Simulation summary

Task: estimate the rev-vdW-DF2//r2SCAN+rVV10 result for the reaction O(g) → O(surface) on Ge(111), with one H on each top Ge atom, after adsorbing 14.4 O per nm² (1.25 nm² cell) (remark: r2SCAN+rVV10 missed its lab check on metals; a rebuilt layer, which a real surface needn't reach).
Answer: mean reaction energy (from zero up to this coverage) -5.53 eV

Task: estimate the r2SCAN+rVV10 result for the reaction HI(g) → I(surface) + 1/2 H2(g) on initially clean Si(100)-p(2×2) with buckled dimers after adsorption of 1.7 I atoms per nm² (surface area of 1.18 nm² per cell) (remark: this method missed its lab check on metals).
Answer: mean reaction energy (from zero up to this coverage) -1.99 eV